When In4GaP5 (Cm) (-3% biaxial strain in the (010) plane) is calculated with DFT-LDA, the cell volume per atom is 22.8 Å³/atom.